First-principles data

formula & space group & functional & rms group velocity of electrons at the Fermi energy [10⁵ m/s] & ω_p²(majority spin) − ω_p²(minority spin) [eV²] \\
\hline
HfCo3 & Pm-3m & r²SCAN & 3.07 & -9.4 \\